DFT results

## Zr3Pt2Si4 [C2/m, No. 12]
DFT (r2SCAN) results
volume: 16.7 Å³ per atom